First-principles data

GaAlAsSb (space group C2/m); PET-OMAD-S (machine-learned potential); E_f: 0.01 eV atom⁻¹
Fe3Co (space group Pm-3m); MACE-MPA-0 (machine-learned potential); E_f: 0.09 eV atom⁻¹